According to PBEsol, TiWSn4 (Fdd2) (+4.5% biaxial strain in the (001) plane) has a longest W bond length in the first coordination shell of 3.002 Å and a strain perpendicular to the (001) plane of -3.021 %. According to PW91, RbFe2Bi2 (I4/mmm, tetragonal) (ferromagnetic) has a net magnetization of 0.9 μB/atom.